DFT results

According to r2SCAN meta-GGA, Cd_Na in NaSc₂BiO₆ (space group R3) (1/4 substitution) has an a of 5.502 angstrom, a cell parameter along the c axis of 14.65 angstrom, a mean dopant-site bond length (CN = 6) of 2.357 angstrom and a per-atom volume change ΔV/V0 of 0.510 %.